formula  method  result
chalcopyrite CuAlTe2(110)/tetragonal TlInTe2(211) heterostructure  r2SCAN+rVV10 with HSE06 band edges  valence band discontinuity ΔE_v (positive if higher in CuAlTe2) -0.253 eV; conduction band discontinuity ΔE_c (positive if higher in CuAlTe2) 0.945 eV
Pnma BiF3(100) on F-43m InP(111)A, fit 2  r2SCAN+rVV10 with HSE06 band edges  valence band discontinuity ΔE_v (positive if higher in BiF3) -3.41 eV
zinc-blende ZnTe(110)/cubic ScPdSb(110) heterostructure  r2SCAN+rVV10 with HSE06 band edges  valence band discontinuity ΔE_v (positive if higher in ZnTe) -1.43 eV; conduction band discontinuity ΔE_c (positive if higher in ZnTe) 0.205 eV
C2/m AlNbO4(110) on Ama2 Sr2SnS4(100)  r2SCAN+rVV10 with HSE06 band edges  valence band discontinuity ΔE_v (positive if higher in AlNbO4) -1.67 eV; conduction band discontinuity ΔE_c (positive if higher in AlNbO4) -0.136 eV